1. NiSi (Pnma), As-As pair (As on Si's site), MnP type structure, 96-site supercell, 3.77 Å apart, on lattice sites 3.80 Å apart, sharing 2 host neighbours: r2SCAN (remark: not checked against measurements) binding energy Eb (positive values indicate an attractive interaction) 0.009 eV
2. Ru (No. 194), B-H interstitial pair, periodic simulation cell of 96 sites: PBEsol on rescaled r²SCAN geometries (remark: not checked against measurements) binding energy of the lowest-energy configuration found (positive = attractive) 0.020 eV
3. Cu (No. 225), W–W solute pair (both atoms on Cu lattice sites), 108-site cell, d_pair = 3.64 Å, site-to-site distance 3.57 Å, 4 host neighbors in common: r2SCAN (remark: this method missed its lab check on indium's pairs in Cu and Ag; the interaction reaches far, so further shells and periodic images may matter) binding energy Eb (positive values indicate an attractive interaction) 0.123 eV
4. Mo (No. 229), Ta_Mo-H_i pair, supercell of 108 sites, pair distance 1.90 Å, 2 shared host neighbours, H with 3 neighbouring Mo: RPBE on rescaled r²SCAN geometries (remark: not checked against measurements) binding energy Eb (positive values indicate an attractive interaction) 0.034 eV
5. Ir (Fm-3m), Cl-O pair (Cl off-centre on a vacant Ir site and O off-centre on a vacant Ir site), 108-site supercell, 4.36 Å apart, on lattice sites 4.72 Å apart, sharing no host neighbours, Cl beside 3 Ir, O beside 3 Ir: r2SCAN (remark: this method missed its lab check on indium's pairs in Cu and Ag; may include binding to the vacancies beside the guests; the interaction reaches far, so further shells and periodic images may matter) binding energy Eb (positive values indicate an attractive interaction) 0.150 eV
6. Rh (Fm-3m), Cu-C pair (Cu on Rh's site and interstitial C), 108-site supercell, 2.01 Å apart, sharing 4 host neighbours, C beside 5 Rh: PBEsol on rescaled r²SCAN geometries (remark: not checked against measurements) binding energy Eb (positive values indicate an attractive interaction) 0.047 eV